Simulation summary

1. Ti6AgGa (space group P-6m2): r²SCAN+SOC (remark: doubtful: the average over energy may be far from the value at the Fermi level itself, and can even change the other way) density of states within about 0.2 eV of the Fermi level 1.431 states/eV per atom
2. CuMgPtSb (space group F-43m): N12-SX density of states within about 0.2 eV of the Fermi level 0.152 states/eV per atom, mean Fermi velocity 8.319 10⁵ m/s
3. ScZr2Al6 (space group P6/mmm): GGA-PBEsol density of states within about 0.2 eV of the Fermi level 0.371 states/eV per atom, shear modulus (Hill average) 78.18 GPa, Young's modulus (Hill average) 188.2 GPa, elastic constant C11 208.8 GPa, elastic constant C12 61.72 GPa, elastic constant C13 56.93 GPa
4. YTaAs (space group I4/mmm), under biaxial strain of +2.25% in the (001) plane: DFT-LDA density of states within about 0.2 eV of the Fermi level 0.659 states/eV per atom